First-principles data

Formula & Space group & Case & Functional & Remark & Result \\
\hline
a-SiO$_{2}$, 1.4 free OH per square nanometre & - & ligand transfer O* + Htfac → O-H* + tfac* (tfac = trifluoroacetylacetonate), which hands tfac to a top Si atom (originally bonded to 4 O), 1.45 nm² cell & rev-vdW-DF2//r2SCAN+rVV10 & not checked against measurements; one patch of a glass that a learned potential made; the site is in a strained three-membered ring; the surface is metastable, as it has a lower form & adsorption energy before reaction (negative if bound) -0.53 eV; reaction energy (from the separated reactants to the product, in the surface's lowest form found) -1.20 eV \\
amorphous Ga-Zn-O with Ga:Zn = 1:1 & - & O atom (bonded to 1 Ga and 3 Zn at 1.91 to 1.98 Å), defect-free, quenched sample 1 & HSE06 on r2SCAN geometries & such values missed their lab check; a learned potential made the glass & C_Q (e²qQ/h) of ¹⁷O 1.85 MHz \\
gaseous Ir(thd) & - & name: (2,2,6,6-tetramethyl-3,5-heptanedionato)iridium & binary-encounter-Bethe (BEB) theory on Hartree-Fock orbitals with an ωB97M-V threshold & not checked against measurements; Hartree-Fock's electronic state may differ from DFT's & total ionisation cross section σ$_{ion}$ for 50 eV electrons 33.9 Å²; total ionisation cross section σ$_{ion}$ for 70 eV electrons 36.2 Å²; total ionisation cross section σ$_{ion}$ for 100 eV electrons 35.6 Å²; total ionisation cross section σ$_{ion}$ for 200 eV electrons 28.6 Å²; total ionisation cross section σ$_{ion}$ for 500 eV electrons 17.0 Å²; total ionisation cross section σ$_{ion}$ for 1000 eV electrons 10.4 Å² \\
CH$_{3}$CH(CH$_{3}$)NH* → CH$_{3}$CH(CH$_{3}$)N* + H* on the Si-terminated CoSi$_{2}$(111) surface & - & - & RPBE//rev-vdW-DF2 & not checked against measurements & Δ$_{r}$E for separately adsorbed species 0.77 eV \\
indium gallium zinc oxide (ZnInGaO$_{4}$) & R3m & As$_{\mathrm{In}}$, ordered model, neutral, 1e20 defects/cm³ & HSE06 (partly with r2SCAN force constants) + T-matrix and Boltzmann transport & the same calculation in r2SCAN missed its lab check; the real, disordered material conducts heat much less well & average phonon-defect relaxation rate 1/τ at 0.5 THz, force-constant change only 0.015 ns⁻¹; average phonon-defect relaxation rate 1/τ at 1 THz, force-constant change only 0.22 ns⁻¹; average phonon-defect relaxation rate 1/τ at 1.5 THz, force-constant change only 1.3 ns⁻¹; average phonon-defect relaxation rate 1/τ at 2 THz, force-constant change only 4.9 ns⁻¹; average phonon-defect relaxation rate 1/τ at 3 THz, force-constant change only 57 ns⁻¹; average phonon-defect relaxation rate 1/τ at 4 THz, force-constant change only 73 ns⁻¹ \\
gas-phase dissociation GaMe(NHtBu)⁺ → GaMe + NHtBu⁺ (rearranged) & - & - & ωB97M-V//ωB97X-D3(BJ) & not checked against measurements & energy change on dissociation at 0 K 0.89 eV \\
a-Si$_{3}$N$_{4}$ with an areal density of 4.3 per nm² for NH$_{2}$ and 4.3 per nm² for NH & - & reaction N-[C6H12BO2]* + MoCl5 → N-MoCl4* + [C6H12BO2]Cl at a full inhibitor layer of pinacolborane (bound by HBpin + H* → BC6H12O2* + H2; 1.7 per nm²), less one molecule per cell,, 1.16 nm² cell & optB88-vdW//r2SCAN+rVV10 & not checked against measurements; its edge-sharing tetrahedra may be unusually reactive; one patch of a glass that a learned potential made; the slab has a lower form & TS energy relative to separated reactants 1.46 eV; activation energy from the adsorbed state 3.21 eV; ΔE$_{rxn}$ (separated reactants → adsorbed products) -1.28 eV; ΔE$_{rxn}$ (separated reactants → separated products) -0.59 eV \\
aqueous cleavage of the Si-N bond of Si(OH)3-NH2 (a cluster model of silicon nitride) by acetic acid & - & 3 further explicit waters, etchant at 1 mol/L, associative path & ωB97M-V/SMD//B3LYP-D4 & this method missed its lab check & electronic energy of the reactant complex relative to the isolated reactants -58.5 kJ/mol; TS1 electronic energy relative to the free reactants (Si-O bond forms) -45.1 kJ/mol; electronic energy of the adduct intermediate relative to the separated reactants -93.8 kJ/mol; ΔE(TS2, Si–N cleavage) relative to separated reactants -52.6 kJ/mol; product complex (PC) electronic energy relative to infinitely separated reactants -81.8 kJ/mol \\
gaseous ZrI2 & - & name: zirconium diiodide & binary-encounter-Bethe (BEB) theory on Hartree-Fock orbitals with an ωB97M-V threshold & not checked against measurements; Hartree-Fock's electronic state may differ from DFT's & Maxwell-averaged electron ionisation rate coefficient ⟨σv⟩ at T$_{e}$ = 2 eV 1.2e-15 m³/s; Maxwell-averaged electron ionisation rate coefficient ⟨σv⟩ at T$_{e}$ = 3 eV 7.3e-15 m³/s; Maxwell-averaged electron ionisation rate coefficient ⟨σv⟩ at T$_{e}$ = 5 eV 3.7e-14 m³/s; Maxwell-averaged electron ionisation rate coefficient ⟨σv⟩ at T$_{e}$ = 10 eV 1.5e-13 m³/s \\
reaction Ru(Me-amd)(CO)2* → Ru(CO)2* + Me-amd* on Ru(10-15) & - & Me-amd: N,N'-dimethylacetamidinate & harmonic transition-state theory on r2SCAN+rVV10//rev-vdW-DF2 & the same calculation in rev-vdW-DF2 missed its lab check on barriers & log10(k$_{1}$/s⁻¹), forward step, T = 200 °C 10.6; log10(k$_{1}$/s⁻¹), forward step, T = 300 °C 11.1; log10(k$_{1}$/s⁻¹), forward step, T = 400 °C 11.4; log10 of the site-normalized backward rate constant in s⁻¹ at unit coverages, 300 °C 8.0 \\
a-HfO$_{2}$ (initially 6.7 OH/nm²) with 6.7 OH/nm² replaced by F & - & 1.20 nm² cell & HSE06//r2SCAN+rVV10 & a rebuilt layer, which a real surface needn't reach; one patch of a glass that a learned potential made & energy of the highest occupied electronic state in the slab's upper half, with the vacuum level at zero -8.41 eV; LUMO energy of the top half of the slab with respect to the vacuum level -2.82 eV \\
clean (110)-oriented RuAl surface & - & surface Ru atom (bonded to 6 Al and 4 Ru, and to P of the adsorbate; level with the adsorbate-free surface's top heavy atom; one of 2 alike) beside reacted PCl3 (split into P (on Al and Ru) and 3 × Cl (on Al and Ru)), coverage 1.00 per nm² & RPBE ΔSCF on r2SCAN+rVV10 geometries & its lab check passed, but had no case like this; its calibration, in a metal, may not carry over; other products may be lower & Ru 3d5/2 BE (vs. E$_{F}$, one-point calibration to experiment) 279.04 eV \\
added Al atom in hydrogenated amorphous silicon carbide with 42% H (SiC:H) & - & mean over cells' lowest sites & DD-PBE0 on r2SCAN geometries & not checked against measurements; the glass is a bond-switching model; a charge between them is left out, as it didn't stay on the guest & transition level ε(3+/1+) measured from the VBM 0.28 eV \\
carbon-doped oxide (SiCOH) with two CH3 for every three Si (amorphous Si$_{27}$C$_{18}$O$_{45}$H$_{54}$ model) & - & one N2 molecule, at one cell's lowest site, centred 2.82 Å from the nearest atom of the undisturbed glass, closest contact N to H 2.68 Å & rev-vdW-DF2 on r2SCAN+rVV10 geometries & not checked against measurements; the glass is a bond-switching model & solution energy (relative to the free gas, negative if bound) -0.23 eV \\
supported W6 cluster on the bare (10-10) facet of ZnO in the wurtzite (B4) structure & - & lowest form found, unreacted with the surface & r2SCAN+rVV10 & this method missed its lab check; a larger cell may hold a lower, longer shape; rests on an intact structure that is metastable against reacting with the surface & E$_{b}$/n relative to isolated adatoms (positive = attractive) 2.88 eV; detachment energy of one atom to an isolated adatom 3.85 eV; energy per atom above the bulk-metal reference 2.74 eV; energy released per atom on forming the adsorbed cluster from free gas-phase atoms (positive if exothermic) 5.61 eV; fragmentation energy, N → 4 + 2 atoms, both fragments adsorbed 4.20 eV; fragmentation energy, N → 3 + 3 atoms, both fragments adsorbed 4.61 eV \\
CH$_{3}$C(CH$_{3}$)N(ads) → CH$_{3}$C(CH$_{2}$)N(ads) + H(ads) on the Co(0001) surface & - & - & optB88-vdW//rev-vdW-DF2 & not checked against measurements & Δ$_{r}$E for separately adsorbed species 0.08 eV \\
thermal-mode ALD W on W(110) (precursor: WCl$_{6}$, co-reactant: O$_{2}$) & - & doses: 10 Pa for 2 s then 100 Pa for 10 s, with 5 s purges & a mean-field microkinetic model on r2SCAN+rVV10//rev-vdW-DF2 (worse than guessing on published processes) & this model missed its lab check; saturation is unsure, as dense layers rebuild the surface; no growth of W, with solid W17O47 favoured; that may be false, as this functional puts deposition too far uphill & net growth per cycle (GPC) of W at 200 °C 0.00 atoms/nm²; net growth per cycle (GPC) of W at 300 °C 0.00 atoms/nm²; net growth per cycle (GPC) of W at 400 °C 0.00 atoms/nm² \\
alpha-tin monoxide & - & Ag$_{\mathrm{i}}$ & r2SCAN+rVV10 with HSE06 band edges + a hydrogenic model with r2SCAN's band mass & an unsure finite-size correction; a lower state may be missing; less sure for a partly filled d or f shell; this method missed its lab check & transition level ε(1+/0) measured from the VBM 0.26 eV; transition level ε(1+/0) measured down from the CBM 0.01 eV \\
gaseous NbF2Cl2 & - & name: dichlorodifluoroniobium & CCSD(T)//ωB97X-D3(BJ) & not checked against measurements & ionisation energy (vertical) 8.36 eV; adiabatic ionization energy (AIE) 8.02 eV; vertical EA 1.26 eV \\
t-phase ZrO$_{2}$ (space group P42/nmc) with 6.25 cation% In and 6.25 cation% Nb & - & stress-free, one quasi-random Zr28In2Nb2O64 cell & HSE06 on r2SCAN+rVV10 geometries & not checked against measurements & calculated electronic band gap (counting any defect levels) 4.85 eV \\
t-phase ZrO$_{2}$ (space group P42/nmc) with 6.25 cation% Ga and 6.25 cation% V & - & stress-free, one quasi-random Zr28Ga2V2O64 cell & PBEsol & not checked against measurements; the tetragonal cell is distorted, and is tetragonal only on average & shortest lattice parameter of the pseudocubic cell 5.062 angstrom; intermediate pseudocubic lattice parameter 5.079 angstrom; long-axis lattice parameter of the pseudocubic cell 5.201 angstrom \\
O monovacancy close to the am-Al$_{2}$O$_{3}$/beta-Ga$_{2}$O$_{3}$(-201) heterointerface & - & 4.4 Å into the amorphous Al2O3 from interface 2, at a site bonded to 3 Al & HSE06 & one site in one model & spin-only total magnetic moment of the supercell, charge state 0 0.00 Bohr magnetons; shortest Al-Al distance across the vacancy in charge state 0 2.64 angstrom \\
amorphous In-Zn-O with In:Zn = 2:1 & - & O atom (bonded to 2 In and 1 Zn; 3.89 Å from the defect) at an O vacancy holding one H (charge +1; as H on metal; the missing O was bonded to 3 In; nearest metals In at 2.0 Å, In at 2.1 Å, In at 2.8 Å, In at 3.3 Å and In at 3.7 Å) & r²SCAN & such values missed their lab check; a learned potential made the glass & C_Q (e²qQ/h) of ¹⁷O -3.52 MHz; asymmetry η$_{Q}$ of the quadrupole coupling tensor 0.55 \\
reaction Co(acac)3* + H* → Co(acac)2* + Hacac* on Al/Co-terminated CoAl(110) & - & Hacac: acetylacetone (enol), acac: acetylacetonate & harmonic transition-state theory on RPBE//rev-vdW-DF2 & a lower minimum lies just before the saddle; DFT didn't follow the whole path & log10(k$_{f}$/s⁻¹) at 200 °C, per site at unit coverages -0.7; log10(k$_{f}$/s⁻¹) at 300 °C, per site at unit coverages 1.7; log10(k$_{f}$/s⁻¹) at 400 °C, per site at unit coverages 3.5 \\
ZnSe & F-43m & F on Se's site at the intrinsic stacking fault on (111), charge +1 & HSE06 on r2SCAN geometries & not checked against measurements & dopant segregation energy at the site closest to the fault plane, taken from the side of the polar fault with the lower dopant energy, negative values meaning segregation is favored -0.011 eV; dopant segregation energy at the most favorable site near the fault, taken from the side of the polar fault with the lower dopant energy, negative values meaning segregation is favored -0.025 eV \\
AuCd-type IrMo & - & (110) top surface, current in that plane and perpendicular to [001], single crystal with fully diffuse surfaces & r2SCAN + a Boltzmann size-effect model & not checked against measurements; its bulk resistivity comes from a calculation that missed its lab check; the phonons aren't converged & thin-film resistivity at 295 K and 5 nm thickness 18.5 uOhm cm; thin-film resistivity at 295 K and 10 nm thickness 14.8 uOhm cm; thin-film resistivity at 295 K and 20 nm thickness 12.9 uOhm cm \\
second transition state in the aqueous cleavage of the B-O bond of B(OH)2-OB(OH)2 (a cluster model of B2O3) by acid hydrolysis with H3O⁺ & - & 3 further explicit waters, etchant at 1 mol/L, associative path; at this point: H transfer & ωB97M-V/SMD//B3LYP-D4 & - & bond order (Wiberg) of the B–O linkage to the departing fragment 0.61; central B atomic charge (IAO) 0.93 e; partial charge on the leaving oxygen from intrinsic atomic orbital analysis -0.68 e \\
otherwise H-passivated (110) surface of Si & - & band of the Si-H stretch of SiH bonded to three Si (one mode per cell) at the reacting site after the step Si2H5* → SiH* + SiH4(g) (at two bonded surface atoms (Si-Si2H5 and Si-H)), 1.3 nm² cell & PBEsol & not checked against measurements; the product may have lower forms & IR intensity per cell with the field normal to the surface 3.5 km/mol \\
CO$_{2}$(ads) on clean Mo(110) & - & coverage 0.89 per nm², intact & vdW-DF2 & the same calculation in r2SCAN+rVV10 missed its lab check; at best metastable, as a reacted form is lower in r2SCAN+rVV10 & E$_{ads}$ (negative for stable adsorption) -0.90 eV \\
gaseous CFI2⁺ & - & singlet, cation of: fluorodiiodomethyl radical & ωB97X-D3(BJ) & - & zero-point vibrational energy 0.221 eV \\
gas-phase dissociative electron attachment e⁻ + Co(CO)2(NO)(NCMe) → Co(CO)(NO)(NCMe)⁻ + CO & - & NCMe: acetonitrile & B2GP-PLYP-D3(BJ)//ωB97X-D3(BJ) & not checked against measurements & thermodynamic threshold energy at 0 K 1.03 eV \\
AlMe3 adsorbed on hydroxylated β-Ga2O3(010), with 5.8 terminal OH and 5.8 bridging OH per nm² & - & coverage 0.73 per nm², reacted: split into AlC2H6 (on O) and CH3 (on Ga), 1 Al-C bond opened & ωB97M-V//r2SCAN+rVV10 & not checked against measurements; counts from the monomer, though the vapour can be largely dimers; other products may be lower & reactive adsorption energy relative to the gas-phase molecule (negative = exothermic) -2.57 eV \\